Task: estimate the WC result for Nb3Ta (Fm-3m, cubic) (remark: doubtful: it includes the strain energy of another functional's geometry).
Answer: ΔE_mix vs. Im-3m Nb and Im-3m Ta -1.155 meV atom⁻¹